We ran r2SCAN on tetragonal BaAlGeF (#129) (at 300 kelvin) and found that its frequency below which heat is carried in 100 nm grains (50%) is 81 cm-1 and its frequency below which heat is carried in 100 nm grains (90%) is 238 cm-1.
We ran r2SCAN+rVV10 on triclinic Ba₂Se₃S (#1) (at 300 kelvin) and found that its frequency below which heat is carried in 100 nm grains (50%) is 40 cm-1 and its frequency below which heat is carried in 100 nm grains (90%) is 87 cm-1.
We ran r2SCAN+U on orthorhombic PbMnO(BO₃) (#62) (at 600 kelvin) and found that its frequency below which heat is carried in 100 nm grains (50%) is 49 cm-1 and its frequency below which heat is carried in 100 nm grains (90%) is 314 cm-1.
We ran r2SCAN on trigonal YScIrO₆ (#163) (at 300 kelvin) and found that its frequency below which heat is carried in 100 nm grains (50%) is 72 cm-1 and its frequency below which heat is carried in 100 nm grains (90%) is 204 cm-1.